Simulation summary

vdW-DF3-opt2 predicts that NaSnN [P6$_3$mc, no. 186] has a calculated band-gap energy of 1.05 eV.
r2SCAN+U gives Ba$_2$FeCrO$_8$ [I$\bar{4}$, no. 82] a formation energy from the elements of -2.08 eV atom⁻¹.
r²SCAN predicts that Li$_{10}$Ge$_5$IrO$_{18}$ [P2/c, no. 13] has a calculated band-gap energy of 0.00 eV.
r2SCAN with spin-orbit coupling in second variation gives KBiFe$_2$O$_5$ [P4/mmm, no. 123] a r2SCAN m$_{orb}$ at the site with the largest local moment of 0.016 Bohr magnetons.
r²SCAN gives Sr$_2$Cu$_2$O$_5$ [Pmma, no. 51] a theoretical density of 5.61 g/cm3, an energy relative to competing phases of 71 meV atom⁻¹, an energy of cohesion of 4.59 eV atom⁻¹ and a Fermi-level density of states of 0.41 per eV per atom.
r2SCAN+rVV10 gives SrBe$_2$P$_2$ [I4/mmm, no. 139] a magnetic moment per atom of 0.00 μB/atom.
r2SCAN+D4 predicts that CN$_2$S$_2$Cl$_2$ [P2$_1$/m, no. 11] has a formation energy from the elements of 0.07 eV atom⁻¹.
r2SCAN+rVV10 fit to orders, Monte Carlo predicts that LuCrSe$_3$ [R3c, no. 161] (transition: Curie) has a Curie temperature from exchange parameters fitted to energies of magnetic configurations of 94 K.
r²SCAN predicts that Sc$_5$As$_3$P [P6$_3$/mcm, no. 193] (remark: the magnetic order is undecided) has a magnetic moment per atom of 0.16 μB/atom.
r²SCAN predicts that LiLuGeO$_4$ [Cmcm, no. 63] has a mean atomic volume of 12.0 A^3/atom.
r²SCAN gives Be$_4$(BO$_4$)(PO$_4$) [I$\bar{4}$, no. 82] a formation energy from the elements of -2.67 eV atom⁻¹.
r2SCANh gives La$_2$MoH$_6$ [Fm$\bar{3}$m, no. 225] a formation energy from the elements of -0.59 eV atom⁻¹.